{"compound": "Mg3ZnS4", "space_group": "P-43m", "system": "Li on Mg's site", "method": "derived from HSE06, and from the study of a defect (r²SCAN, against HSE06's band edges, with one trapped carrier's self-interaction removed)", "distance of the dopant's acceptor level from the nearer band edge [eV]": 1.13}
{"compound": "mercury beryllium selenide HgBeSe2", "space_group": "I-42d", "system": "Li-for-Be substitution (Li_Be)", "method": "derived from HSE06, and from the study of a defect (r²SCAN, against HSE06's band edges)", "distance of the dopant's acceptor level from the nearer band edge [eV]": 0.09}
{"compound": "actinium niobium oxide AcNbO4", "space_group": "I41/a", "system": "Zr-for-Nb substitution (Zr_Nb)", "method": "derived from HSE06, and from the study of a defect (r²SCAN, against HSE06's band edges, with one trapped carrier's self-interaction removed)", "distance of the dopant's acceptor level from the nearer band edge [eV]": 1.34}
{"compound": "K2MgZn5O7", "space_group": "Pmn21", "system": "Li on Zn's site", "method": "derived from HSE06, and from the study of a defect (r²SCAN, against HSE06's band edges, with one trapped carrier's self-interaction removed)", "distance of the dopant's acceptor level from the nearer band edge [eV]": 0.82}
{"compound": "Zn2AsBr", "space_group": "I-42d", "system": "Li on Zn's site", "method": "derived from HSE06, and from the study of a defect (r²SCAN+rVV10, against HSE06's band edges, with one trapped carrier's self-interaction removed)", "distance of the dopant's acceptor level from the nearer band edge [eV]": 0.92}
{"compound": "cesium copper niobium telluride Cs2CuNbTe4", "space_group": "Fddd", "system": "Sb-for-Te substitution (Sb_Te)", "method": "derived from HSE06, and from the study of a defect (r²SCAN, against HSE06's band edges, with one trapped carrier's self-interaction removed)", "distance of the dopant's acceptor level from the nearer band edge [eV]": 0.65}
{"compound": "SrLa2O4", "space_group": "Pnma", "system": "Ca on La's site", "method": "derived from HSE06, and from the study of a defect (r²SCAN, against HSE06's band edges, with one trapped carrier's self-interaction removed)", "distance of the dopant's acceptor level from the nearer band edge [eV]": 0.80}
{"compound": "LaBaHOF2", "space_group": "P4/nmm", "system": "K-for-Ba substitution (K_Ba)", "method": "derived from HSE06, and from the study of a defect (r²SCAN+rVV10, against HSE06's band edges)", "distance of the dopant's acceptor level from the nearer band edge [eV]": 1.67}
{"compound": "AlZnON", "space_group": "Pmn21", "system": "Be-for-Al substitution (Be_Al)", "method": "derived from HSE06, and from the study of a defect (r²SCAN, against HSE06's band edges, with one trapped carrier's self-interaction removed)", "distance of the dopant's acceptor level from the nearer band edge [eV]": 1.68}
{"compound": "Ta2K3As4O12Cl", "space_group": "P-3", "system": "Ge-for-As substitution (Ge_As)", "method": "derived from HSE06, and from the study of a defect (r²SCAN, against HSE06's band edges)", "distance of the dopant's acceptor level from the nearer band edge [eV]": 2.10}
{"compound": "SrB5C2N2H3", "space_group": "Cmc21", "system": "Be-for-B substitution (Be_B)", "method": "derived from HSE06, and from the study of a defect (r²SCAN, against HSE06's band edges)", "distance of the dopant's acceptor level from the nearer band edge [eV]": 1.05}
{"compound": "cadmium zinc sulfide Cd4ZnS5", "space_group": "R3m", "system": "Na-for-Cd substitution (Na_Cd)", "method": "derived from HSE06, and from the study of a defect (r²SCAN+rVV10, against HSE06's band edges, with one trapped carrier's self-interaction removed)", "distance of the dopant's acceptor level from the nearer band edge [eV]": 0.49}
{"compound": "As3S4Cl", "space_group": "Pmn21", "system": "Ge-for-As substitution (Ge_As)", "method": "derived from HSE06, and from the study of a defect (r²SCAN+rVV10, against HSE06's band edges)", "distance of the dopant's acceptor level from the nearer band edge [eV]": 1.51}
{"compound": "Cs2Sb2TeSe3", "space_group": "P-1", "system": "Sn-for-Sb substitution (Sn_Sb)", "method": "derived from HSE06, and from the study of a defect (r²SCAN+rVV10, against HSE06's band edges, with one trapped carrier's self-interaction removed)", "distance of the dopant's acceptor level from the nearer band edge [eV]": 0.91}
{"compound": "BaSnSi5N8", "space_group": "Cm", "system": "B on Si's site", "method": "derived from HSE06, and from the study of a defect (r²SCAN, against HSE06's band edges)", "distance of the dopant's acceptor level from the nearer band edge [eV]": 1.48}
{"compound": "yttrium aluminum nitride YAl2N3", "space_group": "Cmc21", "system": "Be-for-Al substitution (Be_Al)", "method": "derived from HSE06, and from the study of a defect (r²SCAN, against HSE06's band edges, with one trapped carrier's self-interaction removed)", "distance of the dopant's acceptor level from the nearer band edge [eV]": 0.82}